Computed values

[binary-encounter-Bethe (BEB) theory on Hartree-Fock orbitals with an ωB97M-V threshold] gaseous CH2=NH, name: methanimine (remark: not checked against measurements): total EI cross section (12 eV) = 0.127 Å², total EI cross section (15 eV) = 0.622 Å², total EI cross section (20 eV) = 1.51 Å², total EI cross section (30 eV) = 2.99 Å², total EI cross section (50 eV) = 4.33 Å², total EI cross section (70 eV) = 4.67 Å²
[binary-encounter-Bethe (BEB) theory on Hartree-Fock orbitals with an ωB97M-V threshold] gaseous MoCl5(NHMe), name: pentachloro(methylamido)molybdenum (remark: not checked against measurements; Hartree-Fock's electronic state may differ from DFT's): total EI cross section (12 eV) = 0.297 Å², total EI cross section (15 eV) = 2.59 Å², total EI cross section (20 eV) = 8.09 Å², total EI cross section (30 eV) = 15.8 Å², total EI cross section (50 eV) = 22.3 Å², total EI cross section (70 eV) = 23.7 Å²
[binary-encounter-Bethe (BEB) theory on Hartree-Fock orbitals with an ωB97M-V threshold] gaseous SiHCl3, name: trichlorosilane (TCS) (remark: not checked against measurements): total EI cross section (12 eV) = 0.0144 Å², total EI cross section (15 eV) = 0.960 Å², total EI cross section (20 eV) = 3.84 Å², total EI cross section (30 eV) = 7.92 Å², total EI cross section (50 eV) = 11.2 Å², total EI cross section (70 eV) = 11.8 Å²
[binary-encounter-Bethe (BEB) theory on Hartree-Fock orbitals with an ωB97M-V threshold] gaseous ZrCl4(NCMe), name: (acetonitrile)tetrachlorozirconium (remark: not checked against measurements; Hartree-Fock's electronic state may differ from DFT's): total EI cross section (12 eV) = 0.315 Å², total EI cross section (15 eV) = 2.63 Å², total EI cross section (20 eV) = 7.84 Å², total EI cross section (30 eV) = 14.9 Å², total EI cross section (50 eV) = 20.6 Å², total EI cross section (70 eV) = 21.8 Å²
[binary-encounter-Bethe (BEB) theory on Hartree-Fock orbitals with an ωB97M-V threshold] gaseous HfCl4(PH3), name: tetrachloro(phosphine)hafnium (remark: not checked against measurements; Hartree-Fock's electronic state may differ from DFT's): total EI cross section (12 eV) = 0.207 Å², total EI cross section (15 eV) = 2.07 Å², total EI cross section (20 eV) = 7.21 Å², total EI cross section (30 eV) = 13.8 Å², total EI cross section (50 eV) = 18.9 Å², total EI cross section (70 eV) = 19.8 Å²
[binary-encounter-Bethe (BEB) theory on Hartree-Fock orbitals with an ωB97M-V threshold] gaseous AlFBr2, name: dibromofluoroaluminium (remark: not checked against measurements): total EI cross section (12 eV) = 0.103 Å², total EI cross section (15 eV) = 1.51 Å², total EI cross section (20 eV) = 4.17 Å², total EI cross section (30 eV) = 7.59 Å², total EI cross section (50 eV) = 10.2 Å², total EI cross section (70 eV) = 10.6 Å²
[binary-encounter-Bethe (BEB) theory on Hartree-Fock orbitals with an ωB97M-V threshold] gaseous ScBr2(NH2), name: amidodibromoscandium (remark: not checked against measurements; Hartree-Fock's electronic state may differ from DFT's): total EI cross section (12 eV) = 0.566 Å², total EI cross section (15 eV) = 2.97 Å², total EI cross section (20 eV) = 6.53 Å², total EI cross section (30 eV) = 10.6 Å², total EI cross section (50 eV) = 13.5 Å², total EI cross section (70 eV) = 13.8 Å²
[binary-encounter-Bethe (BEB) theory on Hartree-Fock orbitals with an ωB97M-V threshold] gaseous HfCl3(OtBu), name: (tert-butoxo)trichlorohafnium (remark: not checked against measurements; Hartree-Fock's electronic state may differ from DFT's): total EI cross section (12 eV) = 0.380 Å², total EI cross section (15 eV) = 2.31 Å², total EI cross section (20 eV) = 7.91 Å², total EI cross section (30 eV) = 15.8 Å², total EI cross section (50 eV) = 22.5 Å², total EI cross section (70 eV) = 24.1 Å²
[binary-encounter-Bethe (BEB) theory on Hartree-Fock orbitals with an ωB97M-V threshold] gaseous Sr(O2CH)2, name: bis(formato)strontium (remark: not checked against measurements): total EI cross section (12 eV) = 0.215 Å², total EI cross section (15 eV) = 1.17 Å², total EI cross section (20 eV) = 3.19 Å², total EI cross section (30 eV) = 6.80 Å², total EI cross section (50 eV) = 10.3 Å², total EI cross section (70 eV) = 11.4 Å²
[binary-encounter-Bethe (BEB) theory on Hartree-Fock orbitals with an ωB97M-V threshold] gaseous TiF4(OMe2), name: (dimethyl ether)tetrafluorotitanium (remark: not checked against measurements; Hartree-Fock's electronic state may differ from DFT's): total EI cross section (12 eV) = 0.0357 Å², total EI cross section (15 eV) = 0.252 Å², total EI cross section (20 eV) = 1.68 Å², total EI cross section (30 eV) = 5.80 Å², total EI cross section (50 eV) = 10.2 Å², total EI cross section (70 eV) = 12.0 Å²
[binary-encounter-Bethe (BEB) theory on Hartree-Fock orbitals with an ωB97M-V threshold] gaseous SnCl2I2, name: dichlorodiiodotin (remark: not checked against measurements): total EI cross section (12 eV) = 0.810 Å², total EI cross section (15 eV) = 3.74 Å², total EI cross section (20 eV) = 8.79 Å², total EI cross section (30 eV) = 14.7 Å², total EI cross section (50 eV) = 18.6 Å², total EI cross section (70 eV) = 18.7 Å²
[binary-encounter-Bethe (BEB) theory on Hartree-Fock orbitals with an ωB97M-V threshold] gaseous SnMeCl3, name: trichloro(methyl)tin (remark: not checked against measurements): total EI cross section (12 eV) = 0.0835 Å², total EI cross section (15 eV) = 1.50 Å², total EI cross section (20 eV) = 5.24 Å², total EI cross section (30 eV) = 10.3 Å², total EI cross section (50 eV) = 14.3 Å², total EI cross section (70 eV) = 15.0 Å²
[binary-encounter-Bethe (BEB) theory on Hartree-Fock orbitals with an ωB97M-V threshold] gaseous Nb(SiH3)F4, name: tetrafluoro(silyl)niobium (remark: not checked against measurements; Hartree-Fock's electronic state may differ from DFT's): total EI cross section (12 eV) = 0.203 Å², total EI cross section (15 eV) = 0.740 Å², total EI cross section (20 eV) = 2.27 Å², total EI cross section (30 eV) = 5.85 Å², total EI cross section (50 eV) = 9.18 Å², total EI cross section (70 eV) = 10.4 Å²
[binary-encounter-Bethe (BEB) theory on Hartree-Fock orbitals with an ωB97M-V threshold] gaseous GaF3(thf), name: trifluoro(tetrahydrofuran)gallium (remark: not checked against measurements): total EI cross section (12 eV) = 0.0215 Å², total EI cross section (15 eV) = 0.326 Å², total EI cross section (20 eV) = 2.55 Å², total EI cross section (30 eV) = 7.39 Å², total EI cross section (50 eV) = 12.6 Å², total EI cross section (70 eV) = 14.5 Å²
[binary-encounter-Bethe (BEB) theory on Hartree-Fock orbitals with an ωB97M-V threshold] gaseous YCl3(PH3), name: trichloro(phosphine)yttrium (remark: not checked against measurements; Hartree-Fock's electronic state may differ from DFT's): total EI cross section (12 eV) = 0.235 Å², total EI cross section (15 eV) = 2.72 Å², total EI cross section (20 eV) = 7.28 Å², total EI cross section (30 eV) = 12.9 Å², total EI cross section (50 eV) = 17.1 Å², total EI cross section (70 eV) = 17.8 Å²
[binary-encounter-Bethe (BEB) theory on Hartree-Fock orbitals with an ωB97M-V threshold] gaseous SiH3(OH), name: silanol (remark: not checked against measurements): total EI cross section (12 eV) = 0.0531 Å², total EI cross section (15 eV) = 0.541 Å², total EI cross section (20 eV) = 1.82 Å², total EI cross section (30 eV) = 3.80 Å², total EI cross section (50 eV) = 5.39 Å², total EI cross section (70 eV) = 5.75 Å²
[binary-encounter-Bethe (BEB) theory on Hartree-Fock orbitals with an ωB97M-V threshold] gaseous HN3, name: hydrazoic acid (remark: not checked against measurements): total EI cross section (12 eV) = 0.117 Å², total EI cross section (15 eV) = 0.512 Å², total EI cross section (20 eV) = 1.21 Å², total EI cross section (30 eV) = 2.69 Å², total EI cross section (50 eV) = 4.15 Å², total EI cross section (70 eV) = 4.65 Å²
[binary-encounter-Bethe (BEB) theory on Hartree-Fock orbitals with an ωB97M-V threshold] gaseous GeH3(NCO), name: (isocyanato)germane (remark: not checked against measurements): total EI cross section (12 eV) = 0.114 Å², total EI cross section (15 eV) = 0.761 Å², total EI cross section (20 eV) = 2.38 Å², total EI cross section (30 eV) = 5.13 Å², total EI cross section (50 eV) = 7.48 Å², total EI cross section (70 eV) = 8.09 Å²
[binary-encounter-Bethe (BEB) theory on Hartree-Fock orbitals with an ωB97M-V threshold] gaseous OBr2, name: oxygen dibromide (remark: not checked against measurements): total EI cross section (12 eV) = 0.271 Å², total EI cross section (15 eV) = 1.54 Å², total EI cross section (20 eV) = 3.59 Å², total EI cross section (30 eV) = 6.33 Å², total EI cross section (50 eV) = 8.52 Å², total EI cross section (70 eV) = 8.92 Å²
[binary-encounter-Bethe (BEB) theory on Hartree-Fock orbitals with an ωB97M-V threshold] gaseous AlHCl2, name: dichlorohydridoaluminium (remark: not checked against measurements): total EI cross section (12 eV) = 0.0327 Å², total EI cross section (15 eV) = 1.11 Å², total EI cross section (20 eV) = 3.63 Å², total EI cross section (30 eV) = 6.75 Å², total EI cross section (50 eV) = 9.04 Å², total EI cross section (70 eV) = 9.33 Å²
[binary-encounter-Bethe (BEB) theory on Hartree-Fock orbitals with an ωB97M-V threshold] gaseous In(SiCl3)Cl2, name: dichloro(trichlorosilyl)indium (remark: not checked against measurements): total EI cross section (12 eV) = 0.221 Å², total EI cross section (15 eV) = 2.04 Å², total EI cross section (20 eV) = 7.00 Å², total EI cross section (30 eV) = 13.7 Å², total EI cross section (50 eV) = 19.2 Å², total EI cross section (70 eV) = 20.4 Å²
[binary-encounter-Bethe (BEB) theory on Hartree-Fock orbitals with an ωB97M-V threshold] gaseous As(CF3)2, name: bis(trifluoromethyl)arsenic (remark: not checked against measurements): total EI cross section (12 eV) = 0.162 Å², total EI cross section (15 eV) = 0.651 Å², total EI cross section (20 eV) = 1.67 Å², total EI cross section (30 eV) = 4.82 Å², total EI cross section (50 eV) = 8.62 Å², total EI cross section (70 eV) = 10.2 Å²
[binary-encounter-Bethe (BEB) theory on Hartree-Fock orbitals with an ωB97M-V threshold] gaseous i-C3F7OCH3, name: heptafluoroisopropyl methyl ether (remark: not checked against measurements): total EI cross section (12 eV) = 0.0129 Å², total EI cross section (15 eV) = 0.214 Å², total EI cross section (20 eV) = 1.15 Å², total EI cross section (30 eV) = 5.09 Å², total EI cross section (50 eV) = 10.2 Å², total EI cross section (70 eV) = 12.6 Å²
[binary-encounter-Bethe (BEB) theory on Hartree-Fock orbitals with an ωB97M-V threshold] gaseous ScCl3(SMe2), name: trichloro(dimethyl sulfide)scandium (remark: not checked against measurements; Hartree-Fock's electronic state may differ from DFT's): total EI cross section (12 eV) = 0.185 Å², total EI cross section (15 eV) = 2.57 Å², total EI cross section (20 eV) = 7.58 Å², total EI cross section (30 eV) = 14.4 Å², total EI cross section (50 eV) = 19.9 Å², total EI cross section (70 eV) = 20.9 Å²